Q: What does r²SCAN molecular dynamics give for one impact of a neutral 25 eV Cl atom on Si(100)-(2×1):F with one F per dimer Si atom (incident along the normal, aimed at a point 0.1 Å from the highest Si atom, on a line that passes 0.59 Å from F 1.5 Å above the top and 0.10 Å from Si at the top, slab at 0 K, depths below the host's highest atom, negative above it) (remark: one trajectory, not a mean)?
A: The projectile KE after 34.1 fs is 8.33 eV, the projectile KE after 44.4 fs is 5.32 eV, the projectile KE after 140.9 fs is 0.31 eV, the projectile KE after 251.8 fs is 1.69 eV, the projectile KE after 338 fs is 0.11 eV and the projectile KE after 456.8 fs is 0.80 eV.